Simulation summary

crystal; space group; method; energy offset between the first and second valence bands [eV]
Na5AgGe2S7; C2/c; r2SCAN meta-GGA; 0.02